F–P bond cleavage in adsorbed PF, leaving F* and P*, on RuAl(110) with mixed Al/Ru termination / rev-vdW-DF2 / transition-state F–P bond length for the bond being broken 1.74 Å / modulus of the imaginary harmonic frequency of the transition structure on a rigid slab 92 cm^-1 / net adsorbate charge at the transition state from Bader analysis -0.46 e / zero-point energy correction to the forward activation energy -0.01 eV